As₄HfMo (space group #8); PBEsol (remark: without LO-TO splitting); highest optical phonon frequency at Γ: 289 cm-1